At the r2SCAN level, C2NbTi2 (R-3m, rhombohedral) shows a net magnetic moment of 0.1 μB/atom.
At the PBEsol level, As3CuGe2 (Cc, monoclinic) shows a net magnetic moment of 0.0 μB/atom.
At the r²SCAN+rVV10 level, Rh3TiZn2 (P-3m1, trigonal) shows a net magnetic moment of 0.0 μB/atom.
According to r2SCAN, AgAlTe2 (P-4m2, tetragonal) has a net magnetic moment of 0.0 μB/atom.
According to r2SCAN, AgCaLi2 (Pnna, orthorhombic) has a net magnetic moment of 0.0 μB/atom.
According to r²SCAN+U, CrKNa2O4 (I-42m, tetragonal) has a net magnetic moment of 0.0 μB/atom.
At the r2SCAN level, BaY4Si5O17 (P21/m) shows a net magnetic moment of 0.0 μB/atom.
According to LDA, NbGeSb (P4/nmm) has a net magnetic moment of 0.0 μB/atom.
At the r2SCAN level, Mg3Pd4Sb (R-3m, rhombohedral) shows a net magnetic moment of 0.0 μB/atom.
According to r2SCAN, Er3Ir2Li (P-3m1, trigonal) (remark: 4f moments left out) has a net magnetic moment of 0.0 μB/atom.
At the r²SCAN+rVV10 level, MgHgCd2Se4 (I-42m) shows a net magnetic moment of 0.0 μB/atom.
At the r²SCAN+rVV10 level, Cu8Si (I4/mmm) shows a net magnetic moment of 0.0 μB/atom.